Calculated properties

* gallium zinc oxide (amorphous, 1 Ga per 5 Zn), O atom (neighbours Ga at 1.91 Å (which has 3 O), Zn at 2.00 Å (4 O), Zn at 2.00 Å (4 O), Zn at 2.17 Å (4 O); 2.48 Å from the defect) at an O vacancy (charge 0; the missing O was bonded to 1 Ga and 3 Zn; nearest metals Ga at 1.4 Å, Zn at 1.7 Å, Zn at 2.0 Å, Zn at 2.3 Å and Zn at 3.4 Å), broadened by 1 eV, energy scale aligned to the experimental peak of ZnO: r²SCAN with half a core hole (remark: such values missed their lab check; a learned potential made the glass) leading-edge position of the O K-edge XAS at σ$_{abs}$ = 0.25 Mb 532.07 eV, O K-edge absorption centroid position in the 528–548 eV window 538.69 eV, 1st peak energy in O K-XANES (of 2 peaks) 536.3 eV, energy of the 2nd of 2 peaks in the O K-edge XANES 539.1 eV
* zincblende gallium(III) arsenide (F$\bar{4}$3m), substitutional O on the As site next to substitutional S on the As site (O$_{As}$–S$_{As}$), charge +1, spin 1/2, about Cs symmetry, nucleus: As with 4 Ga at 2.45 to 2.46 Å, 6.23 Å from the atom with the most spin, mean of 2 alike: hybrid DFT (HSE06) (remark: this charge is never the stable one) ∫(ρ↑ − ρ↓) dV over the atom's Voronoi cell 0.018 electrons, atomic s spin population ρ$_{s}$ (PAW sphere) 0.002 electrons, net p-electron spin within the atom's projector augmented-wave sphere 0.009 electrons
* S vacancy with added N near the interface of amorphous HfO$_{2}$ on monolayer MoS$_{2}$, d = 1.5 Å from interface 1 into ML MoS$_{2}$: HISS (remark: one site in one model; not checked against measurements) passivation reaction energy (negative if exothermic) exchanging atoms with N$_{2}$ molecules at a Fermi level at mid-gap of monolayer MoS$_{2}$ -0.89 eV, passivation reaction energy (negative if exothermic) from NH3, releasing 3/2 H2 (Fermi level at mid-gap of monolayer MoS2) 0.34 eV
* CO on the bare ZrN(100) surface, intact molecule, surface coverage 0.73 nm^-2: vdW-DF2 shortest C-Zr bond length between adsorbate and surface 2.28 Å
* β-Si$_{3}$N$_{4}$(0001) with NH$_{2}$ and NH coverages of 6.0 and 6.0 nm⁻², etch step (*N)SiF3 + HCl(g) + NH3(g) → *NH + NH3(g) + SiClF3(g) (HCl breaking the last Si-N back bond, with NH3 as the proton's relay; once the site has reacted with 2 HF), A$_{cell}$ = 1.50 nm²: rev-vdW-DF2//r²SCAN+rVV10 (remark: r2SCAN+rVV10 missed its lab check on barriers; a higher saddle may lie on the way; a proton is already shared or passed in the adsorbed state) forward barrier from the adsorbed state 1.24 eV, ΔE$_{overall}$ (maximum of later-state minus earlier-state energy, incl. desorption) 1.52 eV
* H/Si(110) at 1 ML on top Si sites, with an excess of 6.4 H per nm², recoil ejection of SiH3 from the surface, recoil group: whole SiH$_{3}$, direction: outward normal, surface attachment: 1 Si-Si bond, depth of group's Si below highest atom: 1.36 Å, cell: 1.25 nm², temperature: 0 K: DFT (r2SCAN) (remark: this method missed its lab check on differences between elements' cohesive energies) neutral SiH$_{3}$ removal energy at frozen geometry 3.10 eV
* the gas-phase protolysis PtF6 + CH3C(O)OH → Pt(CH3C(O)O)F5 + HF: transition-state theory with Eckart tunneling on r²SCAN-D4//ωB97X-D3(BJ) (remark: the same calculation in ωB97M-V missed its lab check on rates; overstated, as the saddle lies below the reactants; strong spin-orbit coupling is left out) log10(k$_{∞}$/cm³ molecule⁻¹ s⁻¹) at 100 °C -18.8, log10(k$_{∞}$/cm³ molecule⁻¹ s⁻¹) at 200 °C -17.5, log10(k$_{∞}$/cm³ molecule⁻¹ s⁻¹) at 300 °C -16.5, log10(k$_{∞}$/cm³ molecule⁻¹ s⁻¹) at 400 °C -15.9
* gas-phase protolysis Cu(hfac)(cod) + HI → Cu(cod)I + Hhfac, Hhfac: hexafluoroacetylacetone (enol), cod: 1,5-cyclooctadiene, hfac: hexafluoroacetylacetonate: PW6B95-D3(BJ)//ωB97X-D3(BJ) (remark: the same calculation in ωB97M-V missed its lab check on transition metals' reaction enthalpies) reaction enthalpy ΔH$_{r}$ (298 K) -13.2 kJ mol⁻¹
* bixbyite yttria, substitutional Ge on the Y site next to substitutional N on the O site (Ge$_{Y}$–N$_{O}$), charge +1, spin 1/2, on the Y site with 6 O at a mean 2.28 Å, about C1 symmetry, nucleus: Y with 5 O at 2.18 to 2.34 Å and 1 N at 2.61 Å, 2.61 Å from the atom with the most spin: hybrid DFT (HSE06) ∫(ρ↑ − ρ↓) dV over the atom's Voronoi cell 0.012 electrons, net p-electron spin within the atom's projector augmented-wave sphere 0.010 electrons, d-projected spin magnetization within the atom's PAW sphere 0.006 electrons, N$_{f}$↑ − N$_{f}$↓ in the atom's PAW sphere 0.004 electrons
* a single Zn adatom at a close-packed step of Rh(100): r²SCAN+rVV10 (remark: this method missed its lab check on metal adatoms; the program warned about an electronic state; the slab's magnetism may be an artefact) atomic adsorption energy at the ascending step edge, relative to the free atom (negative if bound) -3.056 eV
* gallium zinc oxide (amorphous, 5 Ga per 1 Zn), Ga atom (with a share of the trapped electrons; neighbours O at 1.94, 1.96 and 1.99 Å; nearest metal Zn at 2.49 Å; 2.6 Å from the defect) at interstitial H (charge -1; as a hydroxyl; nearest metals Ga at 2.4 Å, Ga at 2.5 Å, Ga at 2.5 Å, Ga at 2.6 Å and Zn at 2.6 Å): HSE06 on r²SCAN geometries (remark: such values missed their lab check; a learned potential made the glass; metals trap two of the electrons; includes a lasting rearrangement of the glass) ⁷¹Ga NMR quadrupolar coupling parameter C_Q -29.6 MHz, quadrupolar asymmetry 0.27
* bare TiN(100), surface Ti atom (bonded to 5 N, and to N of the adsorbate; 0.1 Å below the adsorbate-free surface's top heavy atom; one of 2 alike) beside the adsorbed product of the step SiH2(NEt2)2 → SiH2(NEt2)* + NEt2*, coverage 0.86 per nm²: PBEsol ΔSCF on r²SCAN+rVV10 geometries (remark: its lab check passed, but had no case like this; the program warned about the relaxation's electronic state; the product may have lower forms) Ti 2p3/2 core-level shift with respect to the substrate line 0.03 eV
* GaAl7N8 (Cm), interstitial Ar, an ordered alloy: DD-RSH-CAM (remark: the carriers may be the host's own; a lower state may be missing; a charge may not be stable; this method missed its lab check) trap level E$_{t}$ − E$_{v}$ (+1/+2) 1.70 eV, trap depth E$_{c}$ − E$_{t}$ (+1/+2) 4.29 eV, trap level E$_{t}$ − E$_{v}$ (0/+1) 1.84 eV, trap depth E$_{c}$ − E$_{t}$ (0/+1) 4.15 eV
* w-aluminum nitride, substitutional Y on the Al site next to a N vacancy (Y$_{Al}$–V$_{N}$), charge 0, spin 1/2, about Cs symmetry, nucleus: Al with 3 N at 1.86 to 1.93 Å, 2.98 Å from the atom with the most spin, mean of 2 alike: hybrid DFT (HSE06) (remark: the sign means little, as η is near 1) quadrupole coupling constant C$_{Q}$(²⁷Al) -5.76 MHz, η$_{EFG}$ 0.93
* amorphous SiO2 with 2.1 OSiMe3 and 2.1 OH per nm², C atom (in C7H6O; bonded to 3 C) of reacted benzaldehyde (turned into C8H9O (with CH3 from the slab, on Si)), coverage 0.69 per nm²: r²SCAN+rVV10 (remark: one small patch, and a learned potential made the glass; the surface is metastable, as it has a lower form; other products may be lower) d$_{min}$(C–C) 1.39 Å, d$_{max}$(C–C) 1.51 Å, height relative to the topmost heavy atom of the surface before adsorption 0.1 Å
* c-C(O)CCHCH$_{2}$CHCCH$_{2}$CH$_{2}$/Pt(111): rev-vdW-DF2 (remark: this method missed its lab check) formation energy w.r.t. H$_{2}$O(g) + CH$_{4}$(g) + H$_{2}$(g) 7.61 eV
* the reaction Al(CH3)2F* → Al(CH3)2* + F* on Al-terminated NiAl(100): harmonic transition-state theory on rev-vdW-DF2 (remark: this method missed its lab check on barriers) lg(k$_{fwd}$/s⁻¹) at 200 °C 8.8, lg(k$_{fwd}$/s⁻¹) at 300 °C 9.7, lg(k$_{fwd}$/s⁻¹) at 400 °C 10.3, log10 k$_{b}$ (s⁻¹ per site, unit coverages) at 300 °C 7.8, base-10 logarithm of the reactive sticking coefficient at 300 °C 0.0
* rocksalt magnesia, substitutional Ge on the Mg site (Ge$_{Mg}$), charge +1, spin 1/2, about Oh symmetry, nucleus: Ge with 6 O at 2.07 to 2.11 Å, part of the defect and with the most spin: r²SCAN on HSE06 geometries (remark: this charge is never the stable one; the isotropic part lacks core polarization) ⁷³Ge Fermi contact hyperfine interaction -1462 MHz, uniaxial part (A∥ − A$_{iso}$)/2 of the Ge-73 hyperfine tensor 0.00 MHz
* gaseous RuOF4, name: tetrafluorooxoruthenium: binary-encounter-Bethe (BEB) theory on G0W0 levels//ωB97X-D3(BJ) (remark: not checked against measurements) electron collisional ionisation rate coefficient in a Maxwellian plasma with kT_e = 2 eV 3.5e-17 m³/s, electron collisional ionisation rate coefficient in a Maxwellian plasma with kT_e = 3 eV 5.4e-16 m³/s, electron collisional ionisation rate coefficient in a Maxwellian plasma with kT_e = 5 eV 5.8e-15 m³/s, electron collisional ionisation rate coefficient in a Maxwellian plasma with kT_e = 10 eV 4.5e-14 m³/s
* a-In–Ga–Zn–O with cation ratio In:Ga:Zn = 1:3:6, O atom (neighbours Zn at 1.85 Å (which has 3 O), Zn at 2.03 Å (4 O), Zn at 2.07 Å (4 O), In at 2.18 Å (5 O)), pristine structure from quench run 8: HSE06 ΔSCF on r²SCAN geometries (remark: not checked against measurements; a learned potential made the glass) O 1s core-level binding energy shift relative to the O average in the defect-free film 0.01 eV
* CH$_{3}$CHCH$_{2}$N(CH$_{3}$)CH$_{3}$/NiSi(010) (Ni/Si-terminated, axis convention b < a < c): rev-vdW-DF2 Bader charge on the adsorbate (net) -0.69 e, work function change upon adsorption at one adsorbate per 1.16 nm² -1.24 eV, wavenumber of the stiffest harmonic adsorbate mode 3029 cm^-1
* reactant complex of the gas-phase abstraction Ti(CH3)2Cp2 + Cl → Ti(CH2)(CH3)Cp2 + HCl, doublet spin state: PBE0-D3(BJ)//ωB97X-D3(BJ) (remark: not checked against measurements) 298 K enthalpy referenced to the isolated reactants -73.3 kJ mol⁻¹
* gallium antimonide (GaSb) (F$\bar{4}$3m), Ga primary knock-on atom (PKA), 144-atom simulation box at 0 K, 4 bonded Sb neighbours, impulse along [0.34 0.92 -1] at 49° to the direction towards one of them, Ga atom 4.2 Å forward along the recoil axis and 1.1 Å off it: r²SCAN molecular dynamics maximum PKA displacement at a recoil energy of 5.76 eV 3.31 Å, maximum PKA displacement at a recoil energy of 6.31 eV 3.58 Å, maximum PKA displacement at a recoil energy of 6.91 eV 5.53 Å
* MoP (P-6m2), C migration by the interstitial mechanism, at the highest saddle for diffusion in three dimensions, C next to 1 P and 1 Mo, host P displaced off the lattice sites: DFT (r2SCAN) (remark: rough, from a coarse k-mesh) relaxation volume ΔV$_{rel}$ 10.9 Å³